Within r2SCAN+rVV10, manganese tantalum sulfide (Mn₃Ta₈S₁₆) (space group Pmna, no. 53) (remark: the magnetic order is undecided) is found to have a largest atomic moment of 4.14 μB, a magnetisation of 0.33 T, a size of the spin polarisation at Fermi level of 52 % and a lead of parallel spins over the best other order of 4 meV per magnetic atom.
potassium iridium antimonide (KIr₄Sb₁₂) (space group Im3̄, no. 204) was studied in r2SCAN+rVV10, where its density equals 9.19 g/cm³, its cohesive energy equals 4.23 eV/atom and its states at Fermi level equals 0.475 per eV per atom.
Experimentally, FeNiPt2 (P4/mmm) has a density of 15.39 g/cm³ (ferronickelplatinum). intermetallic FeNiPt₂ (space group P4/mmm, no. 123) was studied in r²SCAN, where its density equals 15.49 g/cm³, its energy above competing phases equals -25 meV/atom, its cohesive energy equals 5.47 eV/atom and its states at Fermi level equals 0.54 per eV per atom.
Li2NdCuOSe2 (space group P4/nmm) was studied in r2SCAN+rVV10, where its formation energy equals -1.80 eV per atom.
cesium ruthenium silicide (CsRu₂Si₂) (space group I4/mmm, no. 139) was studied in r²SCAN, where its volume equals 25.1 Å³ per atom.
The (201̄) face of Sb₈Te (space group C2/m, no. 12) was studied in r2SCAN+rVV10, where its surface energy equals 0.30 J/m².
Within r2SCAN+rVV10, SnHgCu₂SeS₃ (space group Cm, no. 8) (remark: 33% if the elements aren't told apart) is found to have a share of the equilibrium shape on its main form of face of 20 %.
Within HSE06, Li2Ba3H4OCl2 (space group I4/mmm) is found to have a computed band gap of 3.69 eV.